Simulation summary

crystal & space group & system & method & remark & result \\
\hline
yttrium aluminum garnet (Y3Al5O12) & - & P_O center & r2SCAN with HSE06 band edges & such peaks were too low in GaN; this method missed its lab check on levels & peak emission energy Eem for hole capture at charge -1 (if radiative) 2.92 eV \\
4H-SiC(0001) slab with every top-layer silicon atom terminated by one OH group & - & reaction O-H* + MoF6 → O-MoF5* + HF, 0.98 nm² periodic slab, gas held at 10 Pa & transition-state theory on optB88-vdW//r2SCAN+rVV10 & not checked against measurements; on the hexagonally stacked one of this polytype's two terraces & kB T² d ln k_des/dT for the gaseous product at 250 °C 0.36 eV; log10 of the desorption rate constant of the gaseous product in s⁻¹ at 250 °C 12.2 \\
gaseous CrO & - & name: chromium monoxide & B2GP-PLYP-D3(BJ)//ωB97X-D3(BJ) & not checked against measurements; spin-contaminated; a ground state's spin is unsure & EA_adiab 1.48 eV \\
MoO2Cl2 adsorbed on the amorphous HfO2 surface carrying 6.7 OH per square nanometre & - & associative (non-dissociative) adsorption at 0.84 nm⁻² & rev-vdW-DF2//r2SCAN+rVV10 & not checked against measurements; one small patch, and a learned potential made the glass & binding energy to the surface (negative if bound) -1.51 eV \\
the gas-phase dissociative ionization e⁻ + Mo(C2H4)(CO) → Mo(C2H4) + CO⁺ + 2 e⁻ & - & - & CCSD(T)//ωB97X-D3(BJ) & not checked against measurements; a ground state's spin is unsure & thermochemical onset at 0 K 15.12 eV \\
gas-phase reaction cyclo[C(CH2CH3)CH2CH2CH2CH] → cyclo[C(CH2CH3)CHCH2CHCH] + H2 & - & - & r2SCAN-D4//PBE0-D3(BJ) & not checked against measurements & ΔrH(298 K) 100.3 kJ mol⁻¹ \\
β-Si3N4(0001) surface with 6.0 NH2 and 6.0 NH groups per nm² & - & Cl atom (in BCl2H5HfN3; bonded to B; one of 2 alike) of the adsorbed product of the step Hf-N-H* + BCl3 → Hf-N-BCl2* + HCl (earlier: HfCl4 binds at N-H and loses Cl as HCl, then NH3 replaces the grafted group's Cl with NH2, releasing HCl (three times)), adsorbed at a surface density of 0.67 × 10¹⁴ per cm² & HSE06 ΔSCF on r2SCAN+rVV10 geometries & not checked against measurements; the product may have lower forms & Cl 2p3/2 binding energy shift relative to Cl bonded to B in gas-phase BCl3 -4.73 eV \\
P21/c Hf0.5Zr0.5O2 with 12.5% of the cations replaced by Al, charge-balanced by O vacancies at 3.12% site concentration & - & epitaxially strained to the (111) plane of the polar phase at -2% biaxial strain, in its own lowest-energy orientation, single Hf14Zr14Al4O62 SQS & r2SCAN+rVV10 & the monoclinic phase is strongly distorted & V/N_cation 33.68 Å^3; σin-plane, mean (+ tensile, − compressive) -2.9 GPa \\
amorphous InGaZnO4 of low density (5.24 g/cm³) & - & In atom (bonded to 7 O at 2.11 to 2.63 Å), defect-free, quenched sample 2 & HSE06 on r2SCAN geometries & such values missed their lab check, which had only other elements; a learned potential made the glass & quadrupole coupling constant C_Q of ¹¹⁵In 189 MHz \\
diamond cubic silicon & Fd-3m & N_i-Ge_Si pair, charge -1, atom: Ge with 4 Si at 2.38 to 2.40 Å, part of the defect & r2SCAN ΔSCF & such values missed their lab check; one k-point can split like atoms by about 0.3 eV & Ge 2p core-level shift with respect to Ge_Si in the 0 charge state -0.46 eV; Ge 2p initial-state CLS vs. Ge_Si (q = 0) -0.43 eV; final-state relaxation contribution to the Ge 2p BE shift (reference: Ge on the Si sublattice at charge 0) -0.03 eV \\
wurtzite-phase GaN (0001) layer between two grounded Si-terminated NiSi2 (111) contacts & - & 8 cation layers thick, fluorite-structure NiSi2 strained to match the film, single domain with abrupt interfaces & PBEsol on r2SCAN+rVV10 geometries & the same calculation in r2SCAN+rVV10 missed its lab check; carriers spilled into the film in r2SCAN+rVV10, so barriers and fields reflect a pinned band edge, not the interface; includes any change in the interface's bonding & ΔφBn on switching P from pointing toward the electrode to pointing away from it -0.98 eV \\
clean (111) surface of platinum & - & inhibitor layer of 3-hexyne (bound by hexyne → C6H9* + ½ H2), 1.67 nm² supercell, coverage of 0.6 molecules/nm² & r2SCAN+rVV10 & - & work function Φ 5.06 eV \\
amorphous WO3 surface bearing 4.1 OH groups per square nanometer, a model of the native oxide on W metal & - & reaction O-[C5H13O2Si]* + Ru(EtCp)2 → O-Ru(EtCp)* + [C5H13O2Si]EtCp (Ru(EtCp)2 = bis(ethylcyclopentadienyl)ruthenium) at a full inhibitor layer of trimethoxy(propyl)silane (bound by Si(nPr)(OMe)3 + H* → SiC5H13O2* + CH4O; 2.0 per nm²), 1.46 nm² periodic slab, gas held at 10 Pa & transition-state theory on rev-vdW-DF2//r2SCAN+rVV10 & not checked against measurements; a structure isn't fully relaxed; from a constrained structure, not a true saddle; one patch of a glass that a learned potential made; the final products' energy is unknown; with estimated vibrations & log10 of the net rate per site in s⁻¹ at 150 °C, ignoring competing reactions -63.5; log10 of the net rate per site in s⁻¹ at 250 °C, ignoring competing reactions -51.6; log10 of the net rate per site in s⁻¹ at 350 °C, ignoring competing reactions -43.5 \\
hydrolytic Si–N scission by liquid H2O in a Si(NH2)3-NHSi(OH)3 cluster representing silicon nitride & - & pure water, 3 explicit water molecules added, via the associative pathway & ωB97M-V/SMD//B3LYP-D4 & this method missed its lab check & G(INT4, adduct) − G(separated reactants) at 25 °C 10.9 kJ mol⁻¹; Gibbs energy at 25 °C of the fifth transition state, in which the silicon–nitrogen bond breaks, measured from the separate reactants 30.8 kJ mol⁻¹; G_rel of the product complex (25 °C, reference: infinitely separated reactants) -66.7 kJ mol⁻¹ \\
Y5Ge3C & P6_3/mcm & r2SCAN-relaxed structure & DFT-PBEsol & - & ballistic conductance per unit area across the (0001) plane 0.435 ×10¹⁵ S/m²; ballistic conductance per unit area across the (10-10) plane 0.165 ×10¹⁵ S/m²; ballistic conductance per unit area across the (11-20) plane 0.165 ×10¹⁵ S/m²; ballistic conductance per unit area across the (10-11) plane 0.349 ×10¹⁵ S/m² \\
amorphous SiO2 with 4.1 OH per 100 Å² of surface & - & reaction O-[C3H9Si]* + RuCp2 → O-Ru(C5H5)* + [C3H9Si]C5H5 (RuCp2 = bis(cyclopentadienyl)ruthenium) at a full inhibitor layer of (dimethylamino)trimethylsilane (bound by SiMe3(NMe2) + H* → SiC3H9* + C2H7N; 2.8 per nm²), 1.45 nm² periodic slab, gas held at 10 Pa & transition-state theory on r2SCAN+rVV10 & not checked against measurements; a higher saddle may lie on the way; one patch of a glass that a learned potential made; the slab has a lower form; with estimated vibrations & log10 of the net rate per site in s⁻¹ at 150 °C, ignoring competing reactions -43.2; log10 of the net rate per site in s⁻¹ at 250 °C, ignoring competing reactions -35.1; log10 of the net rate per site in s⁻¹ at 350 °C, ignoring competing reactions -29.6 \\
rutile-type TiO2 with 1 Zr substituted for Ti per 8 formula units & - & epitaxial (110) film fully strained on an IrO2 substrate, P1 phase, parent rutile axes a ≤ b & DFT (LDA) & the same calculation in PBEsol on the r2SCAN+rVV10 structure missed its lab check; for one orientation of the dopants & optical dielectric constant ε_opt (E ∥ a) 7.29; relative permittivity at optical frequencies for E ∥ b 7.30; optical-frequency dielectric constant for E ∥ c 7.88 \\
lone iron adatom on suspended monolayer graphene with a subnanometre one-ring pore (six C atoms removed) whose 6 edge atoms are each capped by one hydrogen atom & - & - & rev-vdW-DF2 on r2SCAN+rVV10 geometries & not checked against measurements; a lower path may be missing & through-plane migration barrier across the sheet from the landing site 1.15 eV \\
amorphous In-Ga-Zn oxide (In:Ga:Zn = 1:3:2) & - & O atom (neighbours Ga at 1.82 Å (which has 4 O), Zn at 1.87 Å (4 O), Ga at 1.88 Å (3 O); 3.06 Å from the defect) at an O vacancy (charge 0; the missing O was bonded to 3 Ga; nearest metals Ga at 1.4 Å, Ga at 1.7 Å, Ga at 1.9 Å, Zn at 3.5 Å and Zn at 3.5 Å) & LAK ΔSCF on r2SCAN geometries & not checked against measurements; a learned potential made the glass & O 1s core-level binding energy shift relative to the O average in the defect-free film -0.21 eV \\
antiparallel HfSe2-on-ZrSe2 bilayer along the AbC AcB → AbC BaC sliding path & - & bottom-up stacking notation, uppercase anions, strained into a commensurate 1×1 cell & r2SCAN+rVV10 & not checked against measurements & sliding barrier (out of AbC AcB stacking) 14.14 meV per unit cell; sliding barrier per area (out of AbC AcB stacking) 1.149 meV/Å²; sliding barrier (out of AbC BaC stacking) 11.93 meV per unit cell; peak interlayer shear stress (out of AbC AcB stacking) 259 MPa \\
the reaction SiClI* → SiCl* + I* on Si-terminated CoSi2(111) & - & - & rev-vdW-DF2 & not checked against measurements & reaction energy with each species adsorbed separately -0.38 eV \\
Si at the coincidence interface of Rh(111) with Si-terminated 3C-SiC(111) & - & solute coverage 1 atom per 0.75 nm², 4:3 coincidence cell, 30° rotation, SiC strained 0.7% and 0.7% & DFT-PBEsol & the same calculation in r2SCAN missed its lab check; an idealized interface, with no sites tried inside the SiC; the conductor would break within itself first; includes a transfer of charge that parted faces wouldn't have & Rice-Wang change in work of separation per solute atom, solute on the SiC fracture surface (negative if embrittling) 0.13 eV \\
the gas-phase dissociation SiH2Me → SiH2 + CH3 & - & - & PBE0-D3(BJ)//ωB97X-D3(BJ) & not checked against measurements & BDE(0 K) 2.93 eV \\
H3PO4-mediated Si–O bond hydrolysis in Si(OSiH3)2F–OSiH3 (SiO2 cluster model) in water & - & associative pathway, 3 additional explicit waters, etchant concentration 1 mol/L & B3LYP-D4/C-PCM & this method missed its lab check & free energy rise between the two structures that determine the ωB97M-V barrier (25 °C) 64.7 kJ mol⁻¹ \\